Calculations on Hg$_3$SnSeTe$_3$ in #160 with MACE-MPA-0 (machine-learned potential) (remark: without LO-TO splitting) yield a highest-frequency Γ mode without LO–TO splitting of 120 cm-1.
With PET-MAD-S 1.6+D3(BJ) (machine-learned potential), we obtain for wurtzite MgTe in #186 (remark: without LO-TO splitting) a highest-frequency Γ mode without LO–TO splitting of 285 cm-1.
Calculations on C$_7$H$_4$F$_2$Se in #11 (at 0.5 GPa) with rVV10 (remark: without LO-TO splitting) yield a highest-frequency Γ mode without LO–TO splitting of 3122 cm-1.
Calculations on C$_4$HClN$_2$S$_2$ in #14 (at 1 GPa) with PET-OMat-S+D3(BJ) (machine-learned potential) (remark: without LO-TO splitting) yield a highest-frequency Γ mode without LO–TO splitting of 3104 cm-1.
Calculations on BaCdSbF in #129 with SevenNet-0 (machine-learned potential) (remark: without LO-TO splitting) yield a highest-frequency Γ mode without LO–TO splitting of 219 cm-1.
With GGA-PBEsol, we obtain for Mg$_2$CdSnSe$_4$ in #25 (remark: without LO-TO splitting) a highest-frequency Γ mode without LO–TO splitting of 232 cm-1.
Calculations on Ru$_2$IrCo$_3$Ni$_2$ in #47 with PET-OMat-S (machine-learned potential) (remark: without LO-TO splitting) yield a highest-frequency Γ mode without LO–TO splitting of 245 cm-1.
Calculations on TaRuGe in #187 with WC (remark: without LO-TO splitting) yield a highest-frequency Γ mode without LO–TO splitting of 283 cm-1.
With GGA-PBEsol, we obtain for BAl$_4$P$_4$As in #82 (remark: without LO-TO splitting) a highest-frequency Γ mode without LO–TO splitting of 629 cm-1.
With r2SCAN meta-GGA, we obtain for HfPo in #194 (remark: without LO-TO splitting) a highest-frequency Γ mode without LO–TO splitting of 136 cm-1.
Calculations on CsHF$_2$ in #194 with Hartree-Fock (remark: without LO-TO splitting) yield a highest-frequency Γ mode without LO–TO splitting of 1414 cm-1.
Calculations on InGa$_2$BSb$_4$ in #115 with MACE-MPA-0 (machine-learned potential) (remark: without LO-TO splitting) yield a highest-frequency Γ mode without LO–TO splitting of 390 cm-1.
Calculations on Sn4PbZnSe6 in C2/m with MACE-MPA-0 (machine-learned potential) (remark: without LO-TO splitting) yield a highest-frequency Γ mode without LO–TO splitting of 152 cm-1.
Calculations on Hg7S2Te5 in R3m with Stillinger-Weber (force field) (remark: without LO-TO splitting) yield a highest-frequency Γ mode without LO–TO splitting of 318 cm-1.
Calculations on Au$_2$In$_3$Bi$_2$ in #42 with SevenNet-0 (machine-learned potential) (remark: doubtful: it relaxed to a cell whose proportions differ from the given one's by over 8%; without LO-TO splitting) yield a highest-frequency Γ mode without LO–TO splitting of 94 cm-1.
With PET-MAD-S 1.6 (machine-learned potential), we obtain for K$_2$ZrPoO$_6$ in #225 (remark: without LO-TO splitting) a highest-frequency Γ mode without LO–TO splitting of 808 cm-1.
Calculations on C$_3$S$_8$ in #2 with r2SCAN+D3(BJ) (remark: without LO-TO splitting) yield a highest-frequency Γ mode without LO–TO splitting of 1440 cm-1.
Calculations on BaSrAgP in #216 with AM05 (remark: without LO-TO splitting) yield a highest-frequency Γ mode without LO–TO splitting of 141 cm-1.
With GGA-PBEsol, we obtain for Sc$_9$Al$_3$SO$_2$ in #164 (remark: without LO-TO splitting) a highest-frequency Γ mode without LO–TO splitting of 518 cm-1.
Calculations on MoRh$_4$ in #139 with PET-MAD-S 1.6 (machine-learned potential) (remark: without LO-TO splitting) yield a highest-frequency Γ mode without LO–TO splitting of 228 cm-1.
Calculations on TaAg$_5$ in #123 with EAM (force field) (remark: without LO-TO splitting) yield a highest-frequency Γ mode without LO–TO splitting of 165 cm-1.
Calculations on ordered PbSe$_{0.8}$Te$_{0.2}$ in #194 with PET-OMat-S (machine-learned potential) (remark: without LO-TO splitting) yield a highest-frequency Γ mode without LO–TO splitting of 130 cm-1.
With SG4, we obtain for In$_3$Al$_3$As$_2$Sb$_4$ in #156 (remark: without LO-TO splitting) a highest-frequency Γ mode without LO–TO splitting of 348 cm-1.
With MACE-MPA-0 (machine-learned potential), we obtain for Mn$_2$Ag$_3$ in #139 (remark: not the ground state; without LO-TO splitting) a highest-frequency Γ mode without LO–TO splitting of 180 cm-1.